| Crystal | Case | Method | Remark | NQCC C_Q for ¹⁷O [MHz] | EFG asymmetry parameter η |
|---|---|---|---|---|---|
| a-InGaZnO4 model prepared by cooling at 270 K/ps | O atom (bonded to 2 In and 2 Ga; to 1 In and 2 Ga without the defect; 3.60 Å from the defect) at interstitial H (charge -1; as a hydroxyl; nearest metals Zn at 2.6 Å, In at 2.7 Å, In at 2.7 Å, In at 2.7 Å and In at 2.9 Å) | r²SCAN | such values missed their lab check; a learned potential made the glass; it may ionize in a larger cell; metals trap two of the electrons, and in HSE06 such forms are almost never as stable as charge +1 | 3.20 | 0.74 |